We ran ωB97X-D3(BJ) on the transition state of the gas-phase ligand exchange Pt(CH3)2(cod) + GeH4 → PtH(CH3)(cod) + GeH3CH3 (singlet path, step 1 of 2; cod: 1,5-cyclooctadiene) and found that its Ge-C distance (bond that the reaction forms) is 3.08 Å and its Ge-C Mayer bond order (bond that the reaction forms) is 0.03.
When the gas-phase ligand exchange GeH3CH3 + Al(CH3)3 → GeH2(CH3)2 + AlH(CH3)2 is calculated with ωB97X-D3(BJ), the Ge-C distance (new bond in the first product) is 1.95 Å, the Ge-C Mayer bond order (new bond in the first product) is 1.05, the Hirshfeld charge on the Ge in the first product is 0.32 e, the Al-H distance (new bond in the second product) is 1.59 Å, the Al-H Mayer bond order (new bond in the second product) is 0.94 and the Hirshfeld charge on the Al in the second product is 0.55 e.